DFT results

NiAl (Pm-3m), Cu on Ni's site at the antiphase boundary on (112), with a shift of 1/2[11-1] / PBEsol on r2SCAN geometries (remark: not checked against measurements) / segregation energy (on the site nearest the fault plane, negative if bound) -0.274 eV
O2 on bare C-type (bixbyite) In2O3(111), not dissociated, surface concentration 0.56E14 cm-2 / r2SCAN+rVV10 / shortest nonbonded distance from adsorbate O to surface In 2.91 Å / largest change in O-O bond length on adsorption 0.002 Å